diamond cubic Si (Fd-3m), B on Si's site next to interstitial Mn, charge +1, spin 5/2, about C3v symmetry, nucleus: Si with 1 B at 2.09 Å and 3 Si at 2.39 Å, 4.3 Å from the atom with the most spin | HSE06 (remark: the isotropic part lacks core polarization) | ²⁹Si isotropic hyperfine coupling constant: -6.28 MHz | anisotropic HF interaction constant b for ²⁹Si (defined by A∥ = a + 2b): -0.51 MHz